First-principles data

Formula	Space group	System	Method	Remark	Result
PtAl	P213	free-standing 3.9 nm thick (100) film, 32 atomic layers, both faces Al/Pt-terminated and cut 0.92 Å above the next Al/Pt layer, 300 K, current along the less conductive in-plane <100> axis	PBEsol + non-self-consistent spin-orbit coupling on rescaled r2SCAN geometries	not checked against measurements	ballistic-limit G/W (chemical potential shift Δμ = -0.2 eV) 13.5 G₀/nm; ballistic-limit G/W (chemical potential shift Δμ = -0.1 eV) 10.2 G₀/nm; ballistic-limit G/W (chemical potential shift Δμ = +0.1 eV) 7.47 G₀/nm; ballistic-limit G/W (chemical potential shift Δμ = +0.2 eV) 7.89 G₀/nm
(111) surface of germanium with one Br atop every top-layer Ge atom	-	etch step (*Ge)3GeBr + H2O(g) → (*Ge)2GeBr(OH) + *GeH (H2O breaking the Ge-Ge back bond), lateral cell area of 1.25 nm²	transition-state theory on HSE06-D3(BJ)//r2SCAN+rVV10 with a ωB97M-V cluster correction	r2SCAN+rVV10 missed its lab check on barriers	lg(r/s⁻¹) per free surface site at 25 °C, starting from the gas at a pressure of 1 Torr -42.9; lg(r/s⁻¹) per free surface site at 250 °C, starting from the gas at a pressure of 1 Torr -23.6; lg(r/s⁻¹) per free surface site at 600 °C, starting from the gas at a pressure of 1 Torr -13.2; log10 of the surface reaction rate constant in s⁻¹ at 25 °C, from the adsorbed state -36.1
additional S atom in a-Ti37Al27C36	-	in one cell, at the most stable site, with nearby atoms Ti 2.41, Ti 2.45, Ti 2.47, Ti 2.52, Ti 2.57, Ti 2.66, Al 2.69, Ti 2.86 Å away	r2SCAN	a most stable site has a host atom moved to another place, and a lower one may have been missed; a learned potential made the glass	lowest of the three normal-mode frequencies of sulfur in a rigid host 250 cm-1; median of the three sulfur vibration frequencies in the frozen-host approximation 306 cm-1; highest of the three normal-mode frequencies of sulfur in a rigid host 352 cm-1
amorphous In-Zn oxide (In:Zn = 5:1)	-	O atom (bonded to 3 In; 2.54 Å from the defect) at an O vacancy holding two H (charge +2; as one H on metal and a hydroxyl; the missing O was bonded to 3 In; nearest metals In at 1.9 Å, In at 2.2 Å, In at 2.7 Å, In at 3.1 Å and In at 3.3 Å)	r2SCAN	such values missed their lab check; a learned potential made the glass	¹⁷O NMR quadrupolar coupling parameter C_Q 3.05 MHz; asymmetry ηQ of the quadrupole coupling tensor 0.34
monoclinic HfO2	P21/c	W_i, ground-state structure at each charge state q	r2SCAN	the supercell may bias an open shell's anisotropy; not checked against measurements	lowest principal value of the elastic dipole tensor for q = +1, EF = E_VBM (positive = expansive) 14.5 eV; intermediate principal value of the force dipole tensor (elastic dipole, positive for dilation of the crystal) in the +1 charge state, EF at the valence band top 17.7 eV; most positive principal value of the elastic dipole tensor for charge state +1, Fermi level pinned at the VBM (positive for an expansive defect) 27.8 eV
F_O defect in a-In-Zn-O (In/Zn = 1/2)	-	in place of an O atom that was bonded to two Zn (1.95, 1.98 Å) and two In (2.17, 2.28 Å)	HSE06 (relaxed in HSE06)	a learned potential made the glass; not checked against measurements; one site in one model; may include the glass's own relaxation	Fermi level, counted upwards from the conduction band minimum, at which the ion takes two electrons and parts into a neutral O vacancy and a distant ion (charge +1) 0.91 eV
the reaction SiHCl* → SiCl* + H* on Si/Ti-terminated C54-TiSi2(131) (axes a < b < c)	-	-	rev-vdW-DF2	this method missed its lab check; further bonds break past the saddle	forward activation barrier from the adsorbed reactant 0.37 eV
a free-standing (001) film of 6 cation layers cut from polar orthorhombic (Pca21) Hf0.5Zr0.5O2	-	polar axis c, Hf and Zr in alternate planes, 1×2 cell, with 1 × (F⁻ added on the positive face and O replaced by F on the negative face) per 53 Å² cell	one-shot HSE06 on r2SCAN+rVV10 orbitals and geometries	not checked against measurements; the k-mesh can miss a band edge	electron affinity of the negative polar surface 3.28 eV
cubic CaF2	-	diffusion of calcium-site indium via calcium vacancies, path: the lowest for long-range travel, charge -1	HSE06	not checked against measurements	minimum eigenvalue of ΔPij = Pij(saddle) − ⟨Pij(ground state)⟩, averaged over orientations, P being the elastic dipole tensor (positive for expansion) 5.0 eV; ΔP2 (ΔP1 ≤ ΔP2 ≤ ΔP3), principal values of the saddle-point elastic dipole minus the orientation-averaged ground-state dipole, positive = expansive 13.0 eV; highest principal value of the activation elastic dipole tensor (saddle point minus orientation-averaged ground state, positive for expansion) 14.9 eV
Ru(0001), with a quarter layer of O in hcp hollows (2×2)	-	band of the symmetric C-H stretch of CH3 bonded to Ru (one mode per cell) at the reacting site after the step InMe3 → InMe2* + Me*, 1.0 nm² cell	PBEsol	such values missed their lab check in r2SCAN+rVV10; another conformer than in r2SCAN+rVV10; the product may have lower forms	ω_harm 2853 cm-1
uncovered (111) face of copper	-	C atom (bonded to 2 H, O and C; one of 2 alike) of intact adsorbed ethylene glycol, surface coverage 1.14 nm⁻²	RPBE ΔSCF on r2SCAN+rVV10 geometries	not checked against measurements	core-level C 1s binding-energy shift (relative to C bonded to 2 H, O and C in gaseous glycol, a mean over 2 such atoms, after adding the adsorbate-free surface's work function) -1.58 eV
conversion of adsorbed MoO2(NH2)Br2 to adsorbed MoO2(HBr)(NH)Br on Mo/N-terminated β-Mo2N(001)	-	-	harmonic transition-state theory on rev-vdW-DF2	this method missed its lab check on barriers	base-10 logarithm of the reverse reaction rate constant in s⁻¹ at 300 °C 11.9
the reactant complex of the gas-phase insertion SiH3N(CH3)2 + GeH2 → CH3N(CH3)SiH2GeH3	-	singlet	ωB97M-V//ωB97X-D3(BJ)	not checked against measurements	relative enthalpy at 298 K (vs. separated reactants) -103.4 kJ mol⁻¹
zinc-blende GaP	-	Ga_P, charge +1, spin 3/2, about Td symmetry, nucleus: Ga with 4 Ga at 2.54 to 2.56 Å, part of the defect and with the most spin	r2SCAN on HSE06 geometries	the ground state is unsure; the isotropic part lacks core polarization; in a test radical the isotropic part was over 25% off the all-electron value	gallium-69 contact hyperfine constant -170 MHz; b(⁶⁹Ga) (axial hf term, A∥ = a + 2b) 0.00 MHz
quartz (SiO2)	P3221	Zr_Si–K_i, charge 0, spin 1/2, about C1 symmetry, nucleus: K with 8 O at 2.43 to 3.04 Å, part of the defect, 3.22 Å from the atom with the most spin	r2SCAN on HSE06 geometries	this charge is never the stable one; the isotropic part lacks core polarization	³⁹K isotropic hyperfine parameter a 5.75 MHz; b for ³⁹K (A∥ = a + 2b) 0.25 MHz
tetragonal IrO2	P42/mnm	interstitial magnesium (Mg_i) diffusion	r2SCAN	a structure wasn't relaxed in its final electronic state	Q_Bader(Mg), lowest-energy state 1.73 e; magnetic moment of Mg in the lowest-energy state 0 Bohr magnetons; defect relaxation volume in the ground state 9.8 Å³; minimum Mg-O distance in the ground state 1.89 Å; minimum Mg-Ir distance in the ground state 2.42 Å
wurtzite AlN	P63mc	Ga_Al–Zn_Al, charge -1, atom: Ga with 4 N at 1.91 to 1.96 Å, part of the defect	r2SCAN	-	ground-state Bader charge of Ga 1.60 e
non-crystalline In–Ga–Zn oxide with [In]:[Ga]:[Zn] = 3:2:1	-	O atom (neighbours Ga at 1.86 Å (which has 4 O), Ga at 1.98 Å (5 O), In at 2.18 Å (6 O), In at 2.26 Å (5 O); 3.97 Å from the defect) at an O vacancy (charge 0; the missing O was bonded to 2 In and 1 Ga; nearest metals In at 1.7 Å, In at 1.9 Å, Ga at 2.6 Å, Ga at 3.1 Å and Ga at 3.4 Å)	r2SCAN	not checked against measurements; a learned potential made the glass; with the core hole its sign may differ	initial-state chemical shift of the O 1s binding energy from its mean in the defect-free film 0.00 eV; defect-induced initial-state shift in the O 1s binding energy of the same atom -0.30 eV
layered hexagonal (held flat) GaN with Ca on 16.7% of the cation sites and Nb on 8.33% of the cation sites	-	stress-free, one quasi-random Ga36Ca8Nb4N48 cell	LDA	not checked against measurements	relative energy with respect to the wurtzite phase 297.0 meV per formula unit
3C-SiC	-	Co_Si, 3C polytype, charge 0, spin 1/2, about Cs symmetry, nucleus: Si with 4 C at 1.87 to 1.89 Å, 3.13 Å from the atom with the most spin, mean of 2 alike	PBEsol on HSE06 geometries	another electronic state than HSE06's	net spin within the atom's Voronoi cell 0.016 electrons
one C atom replacing O in the vicinity of the bixbyite-type In2O3(001)/amorphous Al2O3 interface	-	at a depth of 0.4 Å in amorphous Al2O3 from interface 1	HISS	one site in one model; one charge is only metastable; includes a wider rearrangement of the stack; the same calculation in HSE06 missed its lab check	E(+4/+3) − EV in bixbyite In2O3 3.86 eV; E(+1/0) − EV in bixbyite In2O3 3.89 eV
alpha-Al2O3	-	C_O–V_O, μ_tot(q = -1) = 1 μB, μ_tot(q = -2) = 0 μB, q = -2 in a metastable atomic configuration	DD-r2SCAN	such values missed their lab check	classical (Franck-Condon) emission energy for radiative electron capture at charge -1 1.96 eV; vertical photoionization energy for electron emission from charge state -2 4.79 eV; vertical photoluminescence energy for hole capture at charge -2 5.36 eV; vertical photoionisation energy for hole release from charge state -1 8.19 eV
non-crystalline In–Ga–Zn oxide with [In]:[Ga]:[Zn] = 2:3:1	-	O atom (of a hydroxyl; neighbours Ga at 1.91 Å (which has 5 O), In at 2.16 Å (6 O); H at 0.979 Å; 0.98 Å from the defect) at interstitial H (charge +1; as a hydroxyl; nearest metals Ga at 2.4 Å, Ga at 2.7 Å, In at 2.7 Å, Zn at 2.8 Å and Ga at 2.9 Å)	LAK with a full core hole on r2SCAN geometries	such values missed their lab check; a learned potential made the glass	oxygen K-edge absorption threshold shift ΔE relative to the same atom in the absence of the defect 2.19 eV; O K-edge absorption centroid shift relative to the same atom without the defect 0.88 eV
tetragonal TiAl3	I4/mmm	bound S–vacancy pair, with the vacancy on the Al site,, most stable Al vacancy site, S with 4 Ti and 8 Al neighbors	r2SCAN	not checked against measurements	binding energy of interstitial sulfur to the vacancy excluding ZPE (positive for attraction) 4.61 eV; interstitial S–vacancy binding energy including zero-point energy (positive = attractive) 4.64 eV